cubic (B1) AlN with 6.25% Ca on the cation sublattice and 2.08% compensating vacancies on the N sublattice (relaxed lattice parameters and positions (zero stress), one Al45Ca3N47 SQS, no configurational averaging) was studied in DFT-PBEsol (remark: not checked against measurements), where its lattice constant a equals 4.109 Å.

Within r²SCAN+rVV10, cubic rocksalt (B1) GaN with lithium and phosphorus substituting 12.5% and 12.5% of the cations, respectively (relaxed lattice parameters and positions (zero stress), one Ga36Li6P6N48 SQS, no configurational averaging) (remark: not checked against measurements) is found to have a lattice constant a of 4.188 Å.

layered hexagonal GaN alloyed with Zn and Zr (8.33% and 8.33% of the cation sublattice, respectively), flat layers imposed (on a wurtzite-phase (0001) template at 0% epitaxial strain, single quasirandom Ga40Zn4Zr4N48 supercell) was studied in DFT-r2SCAN (remark: not checked against measurements), where its lattice constant a equals 3.231 Å and its lattice constant c equals 5.069 Å.

Within DFT-r2SCAN, selenium-substituted Zn0.67Mg0.33O in the layered hexagonal structure held planar, with 8.33% of anion sites occupied by Se (relaxed lattice parameters and positions (zero stress), one Zn32Mg16O44Se4 SQS, no configurational averaging) (remark: not checked against measurements) is found to have a lattice constant a of 3.519 Å and a lattice constant c of 4.513 Å.

Within DFT-PBEsol, layered hexagonal (held flat) Al0.67Sc0.33N with Zn on 8.33% of the cation sites and Ti on 8.33% of the cation sites (stress-free, one quasi-random Al24Sc16Ti4Zn4N48 cell) (remark: not checked against measurements) is found to have a lattice constant a of 3.456 Å and a lattice constant c of 4.315 Å.

Within DFT (LDA), zinc blende GaN with Zn on 37.5% of the cation sites and W on 12.5% of the cation sites (stress-free, one quasi-random Ga24Zn18W6N48 cell) (remark: not checked against measurements) is found to have a lattice constant a of 4.521 Å.

polar orthorhombic Hf0.75Zr0.25O2 (space group 29) with cation-site Ga at 12.5% and compensating O vacancies on 3.12% of the O sublattice (relaxed lattice parameters and positions (zero stress), one Hf21Zr7Ga4O62 SQS, no configurational averaging) was studied in DFT (LDA) (remark: not checked against measurements), where its lattice constant a equals 5.185 Å, its lattice constant b equals 4.968 Å and its lattice constant c equals 5.005 Å.

Within DFT (LDA), a NaCl-type MgO–ZnO superlattice with (001) orientation (2/1 cation-layer repeat, stress σ = 0, SG I4/mmm, axes apc ≤ bpc) (remark: not checked against measurements) is found to have a lattice constant a of 4.185 Å, a lattice constant b of 4.185 Å, a lattice constant c of 4.175 Å and a volume per formula unit of 18.28 Å³.